DFT results

- film of fcc Pt(100) on tetragonal HfSiS(001): r2SCAN+rVV10 work of interfacial separation 2.18 J/m², shortest interatomic distance across the interface 2.22 angstrom, contact potential difference Φ(Pt) − Φ(HfSiS) 1.04 eV
- film of pyrite-type RuTe₂(100) on cubic PbSe(100): r2SCAN+rVV10 work of interfacial separation 0.496 J/m², shortest interatomic distance across the interface 3.27 angstrom, interface dipole -0.0127 eV
- film of fcc Au(111) on C40 TaGe₂(0001): r2SCAN+rVV10 work of interfacial separation 2.32 J/m², shortest interatomic distance across the interface 2.74 angstrom, contact potential difference Φ(Au) − Φ(TaGe₂) 0.776 eV
- film of tetragonal WSi₂(110) on fcc Cu(111), coincidence cell 2: r2SCAN+rVV10 work of interfacial separation 3.52 J/m², shortest interatomic distance across the interface 2.53 angstrom, contact potential difference Φ(WSi₂) − Φ(Cu) -0.623 eV